Cs2ZnTe2 [Pccm] by r2SCAN+rVV10 => elongation of the Wulff shape 1.64, flatness of the Wulff construction 1.45, surface area fraction of the dominant form on the equilibrium crystal shape 41 %, surface energy weighted by Wulff facet area fractions 0.20 J/m², energy of formation for a particle 5 nanometres in size -0.995 eV/atom, sphericity Ψ of the equilibrium particle shape 0.83
GaZr$_3$C$_2$ [P6$_3$/mmc] by r²SCAN => elongation of the Wulff shape 1.15, flatness of the Wulff construction 1, surface area fraction of the dominant form on the equilibrium crystal shape 51 %, surface energy weighted by Wulff facet area fractions 2.04 J/m², energy of formation for a particle 5 nanometres in size -0.657 eV/atom, sphericity Ψ of the equilibrium particle shape 0.93
Bi$_3$Hf$_{11}$Cs [C2/m] by r2SCAN+rVV10 => elongation of the Wulff shape 1, flatness of the Wulff construction 8.05, surface area fraction of the dominant form on the equilibrium crystal shape 82 %, surface energy weighted by Wulff facet area fractions 0.41 J/m², sphericity Ψ of the equilibrium particle shape 0.49
Ho$_3$LiSe$_4$ [I4/mmm] by r²SCAN => elongation of the Wulff shape 1.01, flatness of the Wulff construction 1, surface energy weighted by Wulff facet area fractions 0.55 J/m², energy of formation for a particle 5 nanometres in size -1.882 eV/atom, sphericity Ψ of the equilibrium particle shape 0.81, area fraction of {001} facets in the Wulff shape 33 %
Na2La14Ge7Te8 [R-3m] by r²SCAN => elongation of the Wulff shape 1, surface area fraction of the dominant form on the equilibrium crystal shape 85 %
Ti$_2$MgN$_3$ [C2/m] by r²SCAN => elongation of the Wulff shape 1.02, flatness of the Wulff construction 1, surface energy weighted by Wulff facet area fractions 1.29 J/m², energy of formation for a particle 5 nanometres in size -1.586 eV/atom, sphericity Ψ of the equilibrium particle shape 0.81
CsInB2N2 [C2] by r2SCAN+rVV10 => elongation of the Wulff shape 1.02, flatness of the Wulff construction 10.29, surface area fraction of the dominant form on the equilibrium crystal shape 83 %, surface energy weighted by Wulff facet area fractions 0.24 J/m², sphericity Ψ of the equilibrium particle shape 0.43
In$_7$NaSb$_7$ [P3m1] by r2SCAN+rVV10 => elongation of the Wulff shape 1, flatness of the Wulff construction 1.15, surface energy weighted by Wulff facet area fractions 0.53 J/m², energy of formation for a particle 5 nanometres in size -0.074 eV/atom, sphericity Ψ of the equilibrium particle shape 0.86
Ca$_2$Sb [I4/mmm] by r2SCAN+rVV10 => elongation of the Wulff shape 1, flatness of the Wulff construction 1.05, surface area fraction of the dominant form on the equilibrium crystal shape 29 %, surface energy weighted by Wulff facet area fractions 0.72 J/m², energy of formation for a particle 5 nanometres in size -0.885 eV/atom, sphericity Ψ of the equilibrium particle shape 0.93
In$_2$RbTe$_4$ [Cmce] by r2SCAN+rVV10 => elongation of the Wulff shape 1.61, flatness of the Wulff construction 1.01, surface area fraction of the dominant form on the equilibrium crystal shape 29 %, surface energy weighted by Wulff facet area fractions 0.30 J/m², energy of formation for a particle 5 nanometres in size -0.525 eV/atom, sphericity Ψ of the equilibrium particle shape 0.90
Y$_{30}$CsN$_{30}$ [C2/m] by r2SCAN+rVV10 => elongation of the Wulff shape 1.08, flatness of the Wulff construction 1.11, surface area fraction of the dominant form on the equilibrium crystal shape 33 %, surface energy weighted by Wulff facet area fractions 1.17 J/m², energy of formation for a particle 5 nanometres in size -1.759 eV/atom, sphericity Ψ of the equilibrium particle shape 0.85
NbO [Pm-3m] by r²SCAN => elongation of the Wulff shape 1, flatness of the Wulff construction 1, surface area fraction of the dominant form on the equilibrium crystal shape 65 %, surface energy weighted by Wulff facet area fractions 1.81 J/m², energy of formation for a particle 5 nanometres in size -2.029 eV/atom, sphericity Ψ of the equilibrium particle shape 0.90